Task: estimate the DFT (r2SCAN) result for tetragonal RuPb₂ in #123.
Answer: ΔHf 0.3 eV per atom

Task: estimate the HISS result for rhombohedral Mn₂V₃AlS₈ in #166.
Answer: magnetic moment per atom 0.3 μB/atom

Q: What does MACE-MPA-0 (machine-learned potential) give for tetragonal Sc₄ZrAg in #123?
A: The K0 is 52 GPa.

Task: estimate the DFT (PBEsol) result for Na2H4AlO4Cl in P4/nmm.
Answer: calculated band-gap energy 4.5 eV

Task: estimate the DFT (PBEsol) result for Mg3Sc2Co2 in C2/m (-0.8% uniaxial strain along [001]).
Answer: cell volume per atom 18 Å3/atom

Q: What does optB86b-vdW give for orthorhombic MnFe₄Pt₃Pd₄ in #47 (remark: not the ground state)?
A: The density of states N(E) averaged over approximately EF ± 0.4 eV is 0.954 states/eV per atom, the spin polarization ratio near the Fermi energy is -50.16 % and the largest local spin magnetic moment μ_spin is 3.664 Bohr magnetons.

Task: estimate the hybrid DFT (HSE06) result for Zr5W2 in R-3m.
Answer: cell volume per atom 21 Å3/atom

Task: estimate the hybrid DFT (HSE06) result for orthorhombic Al₅NPAs₃ in #44.
Answer: cell volume per atom 19 Å3/atom

Q: What does DFT (r2SCAN) give for orthorhombic GdFeGe₂ in #63 (remark: doubtful: it relaxed to a cell whose proportions differ from the given one's by over 8%)?
A: The ΔHf is -0.4 eV per atom.

Q: What does hybrid DFT (HSE06) give for orthorhombic Au₃Cu in #59?
A: The ΔHf is 0.0 eV per atom.
Measurements on Au3Cu (phase not stated) find a formation enthalpy of -0.0417 eV/atom (298 K).

Q: What does PET-OMat-S (machine-learned potential) give for orthorhombic ScAgZrSe₄ in #74?
A: The lowest zone-center optical phonon frequency (negative if imaginary) is 46.73 cm-1.

Q: What does rigid-ion Morse (force field) give for BaAl2Sn2O8 in P-3 (remark: without LO-TO splitting)?
A: The highest phonon wavenumber at q = 0 (without LO–TO splitting) is 886 cm-1.

Q: What does DFT (r2SCAN) give for monoclinic In₃AlN₃Sb in #6 (on the lattice of Ga3AlN3Sb)?
A: The ⟨dNN⟩ is 1.980 Å and the avg. 1NN shell distance (In site) is 2.120 Å.

Q: What does rSCAN give for hexagonal Co₄PdPt₃ in #187 (on the lattice of Co4Ni3Pd)?
A: The magnetic moment per atom is 1.1 μB/atom.

Task: estimate the r²SCAN+rVV10 result for cubic Pd₆Cu₂B in #225.
Answer: density of states N(E) averaged over approximately EF ± 0.2 eV 0.515 states/eV per atom

Task: estimate the HSE06+BSE result for trigonal ScHfTaO₆ in #163 (-2.25% biaxial strain in the (0001) plane).
Answer: electron–hole binding energy of the lowest direct excitonic state 0.569 eV, lowest dipole-allowed exciton energy 4.870 eV and index of refraction at 589 nm (excitons included) 2.248

Q: What does DFT (r2SCAN) give for tetragonal HfAu₈ in #139?
A: The cell volume per atom is 18 Å3/atom.

Task: estimate the DFT (PBEsol) result for Ti2CrCoPt2Al2 in P4mm.
Answer: ρ 9.911 g/cm^3 and ⟨dNN⟩ 2.570 Å

Task: estimate the DFT (PBEsol) result for Fe7Cr6 in R-3m (remark: doubtful).
Answer: density of states N(E) averaged over approximately EF ± 0.4 eV 1.361 states/eV per atom, spin polarization ratio near the Fermi energy 0.81 % and largest local spin magnetic moment μ_spin 0.759 Bohr magnetons

Task: estimate the hybrid DFT (HSE06) result for rhombohedral Ti₂Te₃ in #148 (+3% biaxial strain in the (10-10) plane).
Answer: density of states N(E) averaged over approximately EF ± 0.2 eV 0.479 states/eV per atom, energy difference ΔE with respect to the unstrained lattice 14.82 meV per atom and average in-plane stress (tensile positive) 3.055 GPa

Task: estimate the DFT (LDA) result for SrGeF in R-3m.
Answer: K0 69 GPa

Q: What does DFT (PBEsol) give for Ni6Al5Ge in Cmmm?
A: The Debye temperature from elastic constants is 477.0 K.

Q: What does DFT (PBEsol) give for rhombohedral Pb₅Se₄Te in #160?
A: The calculated band-gap energy is 0.8 eV.

Task: estimate the DFT (PBEsol) result for orthorhombic HfZrO₂Se₂ in #25.
Answer: maximum first-shell Hf–neighbour separation r_max 1.972 Å